Calculated properties

## the aqueous cleavage of the Si-F bond of Si(OSiH3)3-F (a cluster model of fluorinated SiO2) by H3PO4, 3 further explicit waters, etchant at 1 mol/L, associative path
ωB97M-V/C-PCM//B3LYP-D4 results
remark: this method missed its lab check
ΔG(separated reactants → intermediate adduct) at 25 °C: 35.2 kJ/mol

## reaction in which H2O2 in water oxidizes the gallium–arsenic bond of the GaAs model cluster GaCl2(H2O)-AsH2, 3 more waters included explicitly, 1 mol dm⁻³ etchant, oxidation proceeds stepwise
ωB97M-V/C-PCM//B3LYP-D4 results
remark: this method missed its lab check; includes the metal's uptake of water; the metal may hold too few waters
Gibbs energy of the intermediate relative to the separated reactants (with the bond whole and no new group other than water on the metal after the oxidant has split, 25 °C): -272.1 kJ/mol